Computed values

Pb2SnGeS5 (space group Cmc21) was studied in r²SCAN+rVV10, where its closest Ge–S contact distance equals 2.18 angstrom, its closest Sn–S contact distance equals 2.57 angstrom and its closest Pb–S contact distance equals 2.79 angstrom.
Within r2SCAN, Ba2Pd5As4 (space group Fmmm) is found to have a closest Pd–As contact distance of 2.50 angstrom and a closest Ba–Pd contact distance of 3.50 angstrom.
Sc3Pd4P4 (space group Immm) was studied in r2SCAN, where its closest Pd–P contact distance equals 2.33 angstrom and its closest Sc–P contact distance equals 2.81 angstrom.
ScZr5Ir6 (space group C2/m) was studied in r2SCAN, where its closest Sc–Ir contact distance equals 2.74 angstrom and its closest Zr–Ir contact distance equals 2.74 angstrom.
Ti6GaSb (space group Amm2) was studied in r2SCAN, where its nearest-neighbour spacing d(Ti–Ti) equals 2.69 angstrom, its closest Ti–Ga contact distance equals 2.77 angstrom and its closest Ti–Sb contact distance equals 2.80 angstrom.
Within r2SCAN, NASICON-type NaTi2(AsO4)3 is found to have a closest As–O contact distance of 1.67 angstrom, a closest Ti–O contact distance of 1.90 angstrom and a closest Na–O contact distance of 2.41 angstrom.
Within r²SCAN+rVV10, CaYAgTe3 (space group P21/m) is found to have a closest Ag–Te contact distance of 2.79 angstrom, a closest Y–Te contact distance of 3.06 angstrom and a closest Ca–Te contact distance of 3.22 angstrom.
Within r²SCAN+rVV10, Sn3Se2I2 (space group C2/m) is found to have a closest Sn–Se contact distance of 2.78 angstrom and a closest Sn–I contact distance of 3.14 angstrom.
Y2RuRhGa (space group Imm2) was studied in r2SCAN, where its closest Ru–Ga contact distance equals 2.51 angstrom, its closest Rh–Ga contact distance equals 2.56 angstrom and its closest Y–Rh contact distance equals 2.93 angstrom.
Mn3Pd2Au3 (space group P-62m) was studied in r2SCAN, where its closest Mn–Pd contact distance equals 2.65 angstrom and its closest Pd–Au contact distance equals 2.83 angstrom.
Na2Hg2IrO6 (space group C2/m) was studied in r2SCAN, where its closest Ir–O contact distance equals 1.86 angstrom, its closest Hg–O contact distance equals 2.02 angstrom and its closest Na–O contact distance equals 2.35 angstrom.
KYCu2Sb2 (space group P-3m1) was studied in r²SCAN+rVV10, where its closest Cu–Sb contact distance equals 2.55 angstrom, its closest Y–Cu contact distance equals 3.07 angstrom and its closest K–Sb contact distance equals 3.59 angstrom.